optB88-vdW gives Ti3Cu intermetallic (Pm-3m, No. 221) (at the lattice parameters of Zr3Cu) an average DOS within approximately ±0.2 eV of the Fermi level of 2.080 states/eV per atom, an average Fermi velocity of 1.486 10⁵ m/s and a largest atomic spin magnetic moment of 0.000 Bohr magnetons.

vdW-DF2 gives the molybdenum indium carbide Mo3InC2 (P63/mmc, No. 194) (remark: doubtful: it includes the strain energy of another functional's geometry) an enthalpy of formation of 0.2 eV per atom.

DFT (r2SCAN) predicts that silver thioarsenate (Ag3AsS4) (Pmn21, No. 31) (under 1 GPa pressure) has a hole eff. mass (directional harmonic avg.) of 1.441 mₑ.

DD-r²SCANH gives the lanthanum potassium fluoride LaKF4 (P4/mmm, No. 123) (at the lattice parameters of LaAgF4) a calculated energy gap of 12.3 eV.

HSE06+D3(BJ) gives the zirconium molybdenum selenide ZrMoSe4 (Cm, No. 8) (at the lattice parameters of TiMoSe4) a calculated energy gap of 0.0 eV.

BEEF-vdW gives FeNi4Zn3 intermetallic (P4/mmm, No. 123) (-1% (001) biaxial strain) an average DOS within approximately ±0.2 eV of the Fermi level of 0.560 states/eV per atom, a spin polarization P close to the Fermi level of -34.15 %, a largest atomic spin magnetic moment of 2.765 Bohr magnetons, a ΔE vs. the undeformed cell of 0.925 meV/atom and an average in-plane normal stress (+ tensile, − compressive) of -1.080 GPa.

MACE-MPA-0 (machine-learned potential) predicts that Ti4Mg3 (I4/mmm) has an elastic stiffness constant C44 of 47.40 GPa, a Poisson's ratio (Hill) of 0.331, a longitudinal acoustic velocity (polycrystalline average) of 5.651 km s⁻¹, a S-wave velocity of the polycrystalline material of 2.842 km s⁻¹ and a θD from the mean sound velocity of 354.9 K.

DFT (r2SCAN) gives Ti6ZnSn intermetallic (P4/mmm, No. 123) (uniaxially strained by -2% along [001]) an average DOS within approximately ±0.4 eV of the Fermi level of 1.223 states/eV per atom, a ΔE vs. the undeformed cell of 1.967 meV/atom and a σ (uniaxial, tension positive) of -1.405 GPa.

HISS predicts that N-niobium pentoxide (+1.5% (100) biaxial strain) has a calculated energy gap of 3.6 eV. When unstrained Nb2O5 (phase not stated) is measured, the band gap is 3.49 eV.

DFT (r2SCAN) gives the palladium aluminum chloride PdAlCl6 (P-1, No. 2) a calculated density of 3.419 g cm⁻³, an avg. NN distance rNN of 2.316 Å, a lattice parameter along the a axis of 5.894 Å, a unit cell dimension b of 5.968 Å, a lattice constant c of 6.336 Å and an avg. NN distance at the Al site (6 neighbors) of 2.333 Å.

DFT (PBEsol) predicts that ZnSnBi2 intermetallic (P4/mmm, No. 123) (remark: doubtful: it relaxed to a cell whose proportions differ from the given one's by over 8%) has an average DOS within approximately ±0.2 eV of the Fermi level of 0.556 states/eV per atom and an average Fermi velocity of 9.024 10⁵ m/s.

r²SCAN+SOC predicts that the silver gold antimonide Ag2AuSb4 (C2/m, No. 12) (-1% (001) biaxial strain) has an average DOS within approximately ±0.2 eV of the Fermi level of 0.503 states/eV per atom.